DFT results

PBE+D3(BJ) predicts that zirconium ditelluride (ZrTe$_2$) [P$\bar{3}$m1] (under biaxial strain of +0.75% in the (0001) plane) has a lowest optical phonon at the zone centre (negative if imaginary) of 100.8 cm⁻¹.
PET-OMat-S+D3(BJ) (machine-learned potential) predicts that HfSnS2Se2 [P2/m] (+3% biaxial strain in the (100) plane, other dimensions held) (remark: without LO-TO splitting) has a highest zone-center phonon frequency of 285 cm⁻¹.
MACE-MPA-0 (machine-learned potential) gives KLaZr2O6 [P4/mmm] a bulk modulus of 164 GPa.
LDA (VWN) predicts that chromium monophosphide (CrP) [P6$_3$/mmc] has a density of states within about 0.2 eV of the Fermi level of 0.607 states/eV per atom and a mean Fermi velocity of 3.557 10⁵ m/s.
PBE gives ordered Ta$_{0.5}$Nb$_{0.5}$Sb [Imm2] a density of 10.03 g/cm³, a mean distance to the nearest neighbour of 2.803 Å, a lattice constant a of 3.721 Å, a lattice constant b of 3.749 Å, a lattice constant c of 12.28 Å and a mean distance from the Sb site to its 6 nearest neighbours of 2.812 Å.
PBE gives nitratine (sodium nitrate) (under biaxial strain of +1.5% in the (11$\bar{2}$0) plane) (remark: doubtful: the differences between the cells may be largely numerical noise or rounding) a mean electron effective mass of 2.38 electron masses.
PBE gives In₂GaAlP₄ [Pmm2] a bulk modulus of 69 GPa.
rigid-ion Morse (force field) gives Ba$_3$O$_9$SnTi$_2$ [Amm2] (remark: doubtful) a lowest optical phonon at the zone centre (negative if imaginary) of 94.21 cm⁻¹.
HSE06@PBE predicts that a sheet of Au$_2$HgS$_4$Si has a calculated band gap of 1.8 eV.
PBEsol gives Si2VMo2N5 [R3m] a lattice constant a of 2.756 Å, a lattice constant c of 39.85 Å, a density of 7.016 g/cm³ and a mean distance to the nearest neighbour of 1.976 Å.
PBEsol predicts that Ru$_3$Si$_3$VZr$_2$ [Amm2] (under uniaxial strain of +4.5% in the [001] direction) (remark: doubtful) has a largest spin moment on one atom of 0.137 μB.
SevenNet-0+D3(BJ) (machine-learned potential) gives HgMg$_2$S$_2$Se [Imm2] (remark: without LO-TO splitting) a highest zone-center phonon frequency of 327 cm⁻¹.